## Be4Se3S [No. 38]
TM results
enthalpy of mixing ΔH_mix from the P42/mnm end members BeS and BeSe: 10.13 meV atom⁻¹

## Be4SeS3 [Amm2]
LDA results
remark: doubtful: it includes the strain energy of another functional's geometry
enthalpy of mixing ΔH_mix from the P42/mnm end members BeS and BeSe: 9.124 meV atom⁻¹